Calculated properties

crystal; space group; method; remark; alloy formation enthalpy from the C2/m parent compounds GaS and AlS [meV atom⁻¹]
Al2GaS3; C2/m; HSE06+D3(BJ); doubtful: it includes the strain energy of another functional's geometry; -3.296